We ran HSE06 on a neutral Ca vacancy in Ca2BiO4 [Fd-3m] (56-atom cell, from the pure elements) (remark: doubtful: it includes the strain energy of another functional's geometry) and found that its formation energy is 5.22 eV. We ran HSE12 on a 2D form of PdGeS3 [Cmc2_1, #36] (2 monolayers) and found that its calculated Eg (direct) is 2.613 eV. We ran PET-OMat-S (machine-learned potential) on the (101) surface of Ca4Mg [I4/m] (11.1 Å film) and found that its surface energy σ is 0.52 J/m^2. We ran r²SCAN on fluorine replacing oxygen (F_O) (site 5 of 5) in Li4TeO5 [P-1, #2] (1 out of 20) and found that its total spin magnetic moment of the cell is 1 μ_B and its maximum atom-resolved spin moment is 0.200 μ_B. We ran r²SCAN on a (001)-oriented Y2Mg surface [Cmcm, #63] (film thickness 13.5 Å) and found that its DOS near EF (about ±0.2 eV) is 1.283 states/eV per atom. When a (100)-oriented Ag2Au2La surface [I4/mmm, #139] (film thickness 6.0 Å) is calculated with EV93, the DOS near EF (about ±0.2 eV) is 0.519 states/eV per atom. When tungsten replacing vanadium (W_V) (site 2 of 2) in InV4C2Sb [P-6m2, #187] (1 out of 16) is calculated with r²SCAN, the DOS near EF (about ±0.4 eV) is 0.742 states/eV per atom. When zirconium replacing calcium (Zr_Ca) in PtCa2SrBa [P2/m, #10] (1 out of 12) is calculated with r²SCAN, the substitutional energy is 1.25 eV. When Al5Co4Si [C2/m, #12] is calculated with r²SCAN, the DOS near EF (about ±0.2 eV) is 0.536 states/eV per atom. When a (001) film of Mg2Zr2Zn (about 10 Å thick (on the ordered crystal's own axes), with In for the outermost Mg) is calculated with HISS+SOC, the calculated band-gap energy is 0.00 eV. When a (010)-oriented monoclinic TbHO2 surface (film thickness 3.6 Å) is calculated with HSEsol, the calculated band-gap energy is 3.71 eV. When a neutral calcium-site vacancy (V_Ca) (site 1 of 2) in LaMg4Ca3 [P4/mmm, #123] (32-atom supercell, elemental reference states) is calculated with PBEsol, the formation energy is 1.36 eV. When a (101)-oriented BiAgF4 surface [P4/mmm, #123] (film thickness 13.0 Å) is calculated with HSE06, the calculated band-gap energy is 4.10 eV. When Ta substituting for W in W4MoO12 [I4/mmm] (1 in 8) is calculated with HISS (remark: doubtful: the cells may differ in a second way, such as a distortion that only some of them made, so their differences needn't come from the stated change), the DOS near EF (about ±0.4 eV) is 0.103 states/eV per atom, the DOS spin polarization near EF is 9.65 %, the total spin magnetic moment of the cell is 3.868 μ_B and the maximum atom-resolved spin moment is 0.790 μ_B. We ran HSE06 on the (001) surface of PdAu2Al6 [Immm] (6.3 Å film) (remark: doubtful) and found that its DOS near EF (about ±0.2 eV) is 0.338 states/eV per atom. When a (100)-oriented Zn2AgBO4 surface [I-42m, #121] (film thickness 9.5 Å) is calculated with LDA, the E_vac − E_CBM is 6.01 eV. We ran r²SCAN on the (100) surface of TbVO4 [I41/amd] (10.7 Å film) and found that its maximum atom-resolved spin moment is 5.841 μ_B. We ran HSE06 on a (110)-oriented SnAuLa surface [F-43m, #216] (film thickness 4.9 Å) and found that its calculated Eg (direct) is 0.842 eV. When a (001)-oriented AlGa3Zr3 surface [C2/m, #12] (film thickness 12.6 Å) is calculated with r²SCAN, the average nearest-neighbor distance ⟨dNN⟩ is 2.628 Å, the film thickness (nucleus to nucleus) is 10.98 Å and the minimum nearest-neighbour distance is 2.473 Å. When a (010) film of Ga2PAs (about 14 Å thick ({11-20} on the underlying hexagonal axes), with Sb for the outermost As) is calculated with PBEsol, the calculated Eg (direct) is 0.724 eV. When nitrogen replacing sulfur (N_S) in B1 lead(II) sulfide (1 out of 16) is calculated with TPSS (remark: doubtful: it includes the strain energy of another functional's geometry), the substitutional energy is 3.68 eV. When the (110) surface of BaPdIn [C2/m] (8.8 Å film) is calculated with r²SCAN, the work function Φ is 3.48 eV. When zirconium replacing bismuth (Zr_Bi) (site 4 of 5) in Bi5SbTe9 [P3m1, #156] (1 out of 15) is calculated with r2SCAN+D3(BJ)-ATM (remark: doubtful: the moment doesn't fit the electron count, so bands are partly filled on this k-mesh), the calculated widest DOS gap near the Fermi level EF is 0.677 eV and the calculated highest occupied to lowest unoccupied eigenvalue gap is 0.000 eV. When Ag5CuSc4 [Cmmm, #65] is calculated with MACE-MPA-0 (machine-learned potential), the ΔEf is -0.27 eV/atom.